Computed values

formula & symmetry & system & method & shortest N-Si distance [Å] & displacement of N off the lattice site [Å] \\
\hline
NiSi & Pnma & C-N pair (both atoms off-center substitutionals on Ni sites), MnP type structure, 96-site supercell, 3.17 Å apart, on lattice sites 3.34 Å apart, sharing 1 host neighbour, C beside 4 Si and 1 Ni, N beside 3 Si and 1 Ni & DFT (r2SCAN) & 1.80 & 1.04 \\